compound & space group & system & functional & remark & result \\
\hline
amorphous In-Ga-Zn oxide (In:Ga:Zn = 2:1:3) & - & O atom (neighbours Zn at 1.96 Å (which has 4 O), Ga at 1.99 Å (5 O), Zn at 2.03 Å (4 O), Zn at 2.06 Å (4 O); 3.7 Å from the defect) at interstitial H (charge -1; as H on metal; nearest metals Zn at 1.7 Å, Zn at 1.7 Å, Zn at 2.6 Å, Zn at 2.7 Å and Zn at 3.0 Å) & HSE06 on r²SCAN geometries & such values missed their lab check; a learned potential made the glass; usually not the lowest form at this charge; includes a lasting rearrangement of the glass & NQCC C_Q for ¹⁷O 2.50 MHz; EFG asymmetry parameter η 0.25 \\
AlEt3 adsorbed on chlorinated monoclinic HfO2(-111), with 2.3 terminal Cl and 6.9 bridging Cl per nm² & - & coverage 0.76 per nm², intact & HSE06-D3//r²SCAN+rVV10 & not checked against measurements; counts from the monomer, though the vapour can be largely dimers & adsorption energy (negative if bound) -0.98 eV \\
Sn on Ga's site with added H near the interface of amorphous Al2O3 on β-Ga2O3(-201) & - & 0.5 Å into the β-Ga2O3 from interface 1 & HSE06 & one site in one model; includes a wider rearrangement of the stack; this method missed its lab check & (+2/0) defect level above E$_{V}$ of β-Ga$_{2}$O$_{3}$ 3.31 eV \\
clean Cu(111) surface & - & Mo atom (in F5Mo; bonded to 5 F, and to Cu of the surface) of the adsorbed product of the step MoF6 → MoF5* + F*, coverage 1.14 per nm² & PBEsol ΔSCF on r²SCAN+rVV10 geometries & not checked against measurements; may be in another magnetic state; the product may have lower forms; less sure for a transition metal in a compound & XPS chemical shift of Mo 3d5/2 vs. Mo bonded to 6 F in MoF$_{6}$(g) (adsorbate-free surface work function added) -8.71 eV \\
diamond cubic Si & Fd-3m & Pt on Si's site next to Se on Si's site, charge +2, atom: Se with 3 Si at 2.44 to 2.46 Å and 1 Pt at 2.52 Å, part of the defect & r²SCAN ΔSCF & such values missed their lab check, which had only other elements; one k-point can split like atoms by about 0.3 eV; less sure, as charge may have moved towards the hole & Se 3d core-level shift with respect to Se_Si in the 0 charge state 0.96 eV; final-state contribution to the Se 3d core-level shift relative to Se on the Si site in charge state 0 0.18 eV \\
HfO$_{2}$ (polar orthorhombic Pca2₁) doped with Mg on 6.25% of the cation sublattice and charge-balanced by vacancies on 3.12% of O sites & - & (111) film at -2% biaxial strain, one quasi-random Hf30Mg2O62 cell, single domain, axis 1 the long one and 3 along the polarization as counted from fluorite & LDA & not checked against measurements & e$_{33}$ -1.36 C/m2; e$_{31}$ -0.40 C/m2; e$_{32}$ -1.16 C/m2; e$_{15}$ 0.06 C/m2; e$_{24}$ 0.75 C/m2 \\
cubic Y2O3 & Ia-3 & N on O's site next to Si on Y's site, charge +3, C1 symmetry & HSE06 at r²SCAN's lattice & - & N-O bond distance at the defect site 1.375 Å; average distance between the defect Si atom and 3 neighboring O atoms 1.644 Å \\
wurtzite GaN & P63mc & interstitial Mo, charge +2, spin 1, about Cs symmetry, nucleus: Ga with 4 N at 1.91 to 1.99 Å, 3.87 Å from the atom with the most spin, mean of 2 alike & PBEsol on HSE06 geometries & - & ⁶⁹Ga nuclear quadrupole coupling eQV_zz/h 19.0 MHz; net spin within the atom's Voronoi cell 0.002 electrons \\